formula  symmetry  method  remark  largest atom-resolved magnetic moment [μB]
Al7Ga8ScMnMg7O32  P1  r2SCAN  the magnetic order is undecided  3.93